A neutral In-site vacancy in KInH in R3̄m (24 atoms per supercell) was studied in LAK (remark: doubtful: the moment doesn't fit the electron count, so bands are partly filled on this k-mesh), where its net spin moment of the cell equals 0.815 μB and its largest spin moment on one atom equals 0.055 μB.
Mg replacing Nb in rhombohedral potassium metaniobate in R3m (with 25% magnesium) was studied in PBEsol+SOC, where its net spin moment of the cell equals 3 μB, its largest spin moment on one atom equals 0.636 μB and its largest orbital moment on one atom, in size equals 0.004 μB.